{"compound": "KIF6", "space_group": "R-3, #148", "method": "rMS-RPBEl", "remark": "doubtful: this method may have relaxed the cell to another structure than the given one", "theoretical smallest direct gap [eV]": 4.165}
{"compound": "KBiTi2O6", "space_group": "P4mm, #99", "method": "r2SCAN", "remark": "without LO-TO splitting", "highest phonon wavenumber at q = 0 (without LO–TO splitting) [cm-1]": 771}
{"compound": "AcZn2PAsN3", "space_group": "Cm, #8", "method": "PET-OMat-S (machine-learned potential)", "remark": "doubtful: the cell and its end members may not have kept one structure", "energy of mixing ΔE_mix (reference states: AcZn2PN4 and AcZn2PAs4, both in space group I-42m) [meV/atom]": 42.67}
{"compound": "Sb2Te3", "space_group": "Fdd2", "method": "TPSS", "theoretical smallest direct gap [eV]": 0.284}
{"compound": "Nb4Rh", "space_group": "I4/m, #87", "method": "r2SCAN", "average volume per atom [Å³ per atom]": 17.1}
{"compound": "TaZr2", "space_group": "I4/mmm, #139", "method": "WC", "remark": "doubtful", "average vF [10⁵ m/s]": 2.679}
{"compound": "NbSnS2Se2", "space_group": "P-6m2, #187", "system": "pressurized to 0.5 GPa", "method": "TASK", "density of electronic states g(E) within roughly 0.2 eV on either side of the Fermi level [states/eV per atom]": 0.612}
{"compound": "LiFeO3", "space_group": "R-3, #148", "method": "M05-2X", "theoretical band-gap energy [eV]": 5.00}
{"compound": "CaCdO2", "space_group": "P3121, #152", "method": "PBEsol", "bulk modulus K [GPa]": 93}
{"compound": "Ca2HfZrSbP3", "space_group": "Pm, #6", "system": "pressurized to 4 GPa", "method": "PBEsol", "minimum optical phonon frequency ω_min at the Γ point (imaginary modes negative) [cm-1]": 86.87}
{"compound": "BaSrCl2Br2", "space_group": "P4mm", "method": "WC", "remark": "doubtful: it includes the strain energy of another functional's geometry", "energy of mixing ΔE_mix (reference states: SrClBr and BaClBr, both in space group P4/nmm) [meV/atom]": 6.716}
{"compound": "TaNiCu", "space_group": "P-6m2, #187", "method": "r2SCAN+rVV10", "enthalpy of formation [eV per atom]": -0.10}
{"compound": "CsRbSrSe2O8", "space_group": "R3m, #160", "method": "HSE06", "enthalpy of formation [eV per atom]": -1.57}
{"compound": "GaAl3PSb3", "space_group": "Cm, #8", "method": "PBEsol", "minimum optical phonon frequency ω_min at the Γ point (imaginary modes negative) [cm-1]": 46.82}
{"compound": "Hf2N2Se", "space_group": "Immm, #71", "method": "PBEsol", "enthalpy of formation [eV per atom]": -1.75}
{"compound": "ScGe2NbO6", "space_group": "Amm2, #38", "method": "CAM-B3LYP", "theoretical band-gap energy [eV]": 7.12}
{"compound": "MgPb2SnTe3S", "space_group": "Pm", "method": "PET-OMat-S (machine-learned potential)", "Hill-averaged shear modulus GH [GPa]": 15.52, "E_VRH [GPa]": 38.72, "largest normal-mode wavenumber at the simulation cell's Brillouin-zone center [cm-1]": 257.7, "Poisson's ratio (Voigt–Reuss–Hill average)": 0.247, "longitudinal wave velocity of the polycrystalline aggregate [km/s]": 2.696, "transverse sound velocity vt of the polycrystalline aggregate [km/s]": 1.562}
{"compound": "Ca6S5Se", "space_group": "C2/m, #12", "method": "r2SCAN", "minimum optical phonon frequency ω_min at the Γ point (imaginary modes negative) [cm-1]": 129.4, "average electronic part of the relative permittivity": 4.672, "mean long-wavelength refractive index": 2.162}
{"compound": "Bi4S4ICl3", "space_group": "P3m1, #156", "method": "HSE06+D3(BJ)", "remark": "doubtful", "hole effective mass (harmonic mean over directions) [mₑ]": 0.903}
{"compound": "Sr2MgS3", "space_group": "P-3m1, #164", "method": "rev-vdW-DF2", "C13 [GPa]": 38.31, "C33 [GPa]": 103.1, "C44 [GPa]": 41.70, "Poisson's ratio (Voigt–Reuss–Hill average)": 0.260, "longitudinal wave velocity of the polycrystalline aggregate [km/s]": 5.461, "transverse sound velocity vt of the polycrystalline aggregate [km/s]": 3.109}
{"compound": "BaSr2NiO4", "space_group": "C2/c, #15", "method": "r2SCAN", "magnetic moment [μB/atom]": 0.25}
{"compound": "MgZn4S4Se", "space_group": "R3m, #160", "method": "PET-OMat-S (machine-learned potential)", "Hill-averaged shear modulus GH [GPa]": 28.70, "E_VRH [GPa]": 74.67, "C11 [GPa]": 104.1, "C12 [GPa]": 46.33, "C13 [GPa]": 35.86, "C33 [GPa]": 118.3}
{"compound": "ZrRu2In", "space_group": "Fm-3m, #225", "method": "r2SCAN", "density of electronic states g(E) within roughly 0.2 eV on either side of the Fermi level [states/eV per atom]": 0.994, "average vF [10⁵ m/s]": 3.089, "intraband plasma frequency ωp (isotropic average) [eV]": 4.288, "ρ0λ averaged over transport directions [10⁻¹⁶ Ω m²]": 10.02}
{"compound": "MgZrF6", "space_group": "C2/m, #12", "method": "HSE06", "theoretical band-gap energy [eV]": 9.15}
{"compound": "Zr2Ni2Sn", "space_group": "Cmmm, #65", "system": "ε_biax = +1.5% in the (010) plane", "method": "PBEsol+DMFT", "largest persistent d-electron local moment in the paramagnet [Bohr magnetons]": 0.062, "max. instantaneous d moment [Bohr magnetons]": 1.039, "quasiparticle mass enhancement 1/Z": 1.098}
{"compound": "PbSnTe2", "space_group": "R3m, #160", "system": "+2.4% [1-100] uniaxial strain", "method": "r2SCAN", "strain energy [meV/atom]": 2.263, "longitudinal stress in uniaxial tension (+) or compression (−) [GPa]": 0.858}
{"compound": "ordered Ge0.5Sn0.5S", "space_group": "C2/m, #12", "method": "PET-OMat-S (machine-learned potential)", "Hill-averaged shear modulus GH [GPa]": 28.77, "E_VRH [GPa]": 72.08, "Poisson's ratio (Voigt–Reuss–Hill average)": 0.253, "longitudinal wave velocity of the polycrystalline aggregate [km/s]": 4.321, "transverse sound velocity vt of the polycrystalline aggregate [km/s]": 2.486, "ΘD (elastic) [K]": 290.0}
{"compound": "Ta3Cu", "space_group": "P4/mmm", "method": "PET-OMat-S (machine-learned potential)", "enthalpy of formation [eV per atom]": 0.08}
{"compound": "FrCsAgTlCl6", "space_group": "F-43m", "method": "PET-MAD-S 1.6 (machine-learned potential)", "average volume per atom [Å³ per atom]": 29.6}
{"compound": "KrCl2", "space_group": "P42/mnm", "method": "BEEF-vdW", "enthalpy of formation [eV per atom]": -0.06}
{"compound": "AsF3", "space_group": "Pna21, #33", "system": "pressurized to 4.5 GPa", "method": "rVV10", "remark": "without LO-TO splitting", "highest phonon wavenumber at q = 0 (without LO–TO splitting) [cm-1]": 642}
{"compound": "Sc6Ga2N", "space_group": "Fm-3m, #225", "method": "WC", "density of electronic states g(E) within roughly 0.2 eV on either side of the Fermi level [states/eV per atom]": 0.877}